Crystal	Space group	System	Functional	Remark	Result
MgO	Fm-3m	Sb on Mg's site, charge -1, no free-carrier scattering, 1e20 defects/cm³, 300 K, relaxation-time approximation	HSE06 (partly with r2SCAN force constants) + T-matrix and Boltzmann transport	the same calculation in r2SCAN missed its lab check on dopants that give free carriers; the defect's scattering is probably a little low; may not be converged in the phonon mesh	phonon frequency (below which 50% of the heat is carried) 8.0 THz; phonon mean free path (below which 50% of the heat is carried) 9.8 nm
O-site N near the a-SiO2/a-InGaZnO4 interface	-	distance to interface 1 = 0.3 Å, in a-SiO2, nearest neighbors 1 × In, 1 × Si, 1 × Zn	HSE06 hybrid DFT	one site in one model; its depth differs with its charge	net spin moment (charge state +5) 0.00 μB; length of the N atom's shortest bond, to O (charge state +5) 1.224 Å; intrinsic atomic orbital (IAO) charge of the N atom (charge state +5) 0.35 e
amorphous InGaZnO4	-	Zn atom (bonded to 5 O; 3.39 Å from the defect) at an O vacancy (charge +2; the missing O was bonded to 4 Zn; nearest metals Zn at 2.3 Å, Zn at 2.4 Å, Zn at 2.4 Å, Zn at 3.3 Å and Zn at 3.4 Å)	HSE06 on r2SCAN geometries	such values missed their lab check; a learned potential made the glass; the sign means little, as η is near 1	quadrupole coupling C_Q of ⁶⁷Zn -13.7 MHz
oxygen vacancy in amorphous In–Al–Zn–O (In:Al:Zn = 3:1:2)	-	site average	DD-PBE0	a learned potential made the glass; not checked against measurements	lowest single-hop barrier (charge +2, the vacancy moves) 0.64 eV
OH⁻ attack on Si(SiH3)3–Br (molecular model of silicon after a halogen etch) in water with rupture of the Si–Br bond	-	4 additional explicit water molecules, 1 M etchant, direct pathway without adduct formation	ωB97M-V/SMD//B3LYP-D4	this method missed its lab check; rough, as its top isn't a saddle	Gibbs energy barrier at 25 °C (largest rise from the reactants or any minimum reached first) 30.6 kJ/mol; log10 of the Eyring rate per bond in s⁻¹ (25 °C, 1 mol/L of etchant) 7.4; log10 of the second-order Eyring rate constant per bond in L mol⁻¹ s⁻¹ (25 °C, dilute limit) 7.4
Sn at the Mo(110)/TaN(0001) coincidence interface with Ta-terminated WC-type TaN	-	minimum-energy site, areal solute density 1/1.05 nm⁻², commensurate 15:14 surface cells, θ = 0.4°, ε(TaN) = 1.4%, -0.7%	r2SCAN meta-GGA	an idealized interface, with no sites tried inside the TaN	shortest Sn-Mo distance from the solute 2.77 Å; shortest Sn-Ta distance from the solute 2.79 Å; Bader charge of the Sn solute -0.34 e; Voronoi volume of the Sn solute 17.1 Å³
fluorinated β-Ga2O3(010) with surface densities of 2.9 nm⁻² terminal F and 8.7 nm⁻² bridging F	-	etch step *GaF2 + *O + HF(g) + H2O(g) → *GaF2-F + *O-H + H2O(g) (HF splitting its H-F bond over GaF2 and O, with H2O as the proton's relay), at a site with one Ga that starts bonded to F at 1.75, F at 1.99, O at 1.87, O at 1.87 and O at 2.05 Å, 1.37 nm² cell	transition-state theory on RPBE//r2SCAN+rVV10	not checked against measurements; a barrierless path may exist; a higher saddle may lie on the way; the products lie above the transition state; the surface is metastable, as it has a lower form	log10 of the rate constant of crossing the barrier in s⁻¹ (from the adsorbed state, 25 °C) -5.5; log10 of the rate constant of crossing the barrier in s⁻¹ (from the adsorbed state, 250 °C) 2.4; log10 of the rate constant of crossing the barrier in s⁻¹ (from the adsorbed state, 600 °C) 6.7
α-alumina	-	point defect Pt_i, charge -1, spin 1/2, about C1 symmetry, nucleus: Al with 4 O at 1.77 to 2.00 Å, 2.29 Å from the atom with the most spin	r2SCAN on HSE06 geometries	this charge is never the stable one	quadrupole coupling eQVzz/h of ²⁷Al -11.7 MHz; net spin on the atom (in its Voronoi cell) 0.048 electrons
hydroxylated monoclinic HfO2(001) surface carrying 7.6 bridging OH per nm²	-	ordered monolayer of the silanetriol C10H7F17O3Si (O-H* + R-Si(OH)3 → O-Si(OH)2R* + H2O, R = 1H,1H,2H,2H-perfluorodecyl), 2.53 molecules/nm², 2 per cell	r2SCAN+rVV10 on rev-vdW-DF2 geometries	this kind of calculation missed its lab check; such changes were mostly too negative; the silanes aren't cross-linked	change in work function on coating (the step in the vacuum level, with no band bending) 0.45 eV
amorphous indium-zinc oxide (2:1 In:Zn)	-	O atom (bonded to 3 In and 1 Zn; 3.46 Å from the defect) at an O vacancy with one H 3.3 Å away (charge -1; as H on metal; the missing O was bonded to 3 In and 1 Zn; the metals nearest to the vacant site are In at 1.8 Å, In at 1.9 Å, In at 2.0 Å, In at 3.4 Å and In at 3.5 Å)	LAK on r2SCAN geometries	such values missed their lab check; a learned potential made the glass; metals trap two of the electrons, and in HSE06 such forms are almost never as stable as charge +1	quadrupole coupling C_Q of ¹⁷O 2.18 MHz
an Al vacancy near the interface of pseudomorphic Al0.5Ga0.5N on GaN(0001)	-	1.6 Å into the Al0.5Ga0.5N from interface 1, the Ga face, (0001), of GaN against Al0.5Ga0.5N, at a site bonded to 4 N	HSE06 hybrid DFT	one site in one model; the defect moves or rebonds away from this site; this method missed its lab check	isotropic N-14 hyperfine coupling of the atom with the most spin (charge state +2) 53.9 MHz
AlN (aluminum nitride)	-	Zn_Al–Zn_Al complex, charge -1, spin 1/2, about Cs symmetry, nucleus: Al with 4 N at 1.86 to 1.90 Å, 1.86 Å from the atom with the most spin, mean of 2 alike	r2SCAN on HSE06 geometries	the isotropic part lacks core polarization	isotropic ²⁷Al hyperfine coupling a -20.7 MHz; axial ²⁷Al hyperfine coupling b (A∥ = a + 2b) 0.33 MHz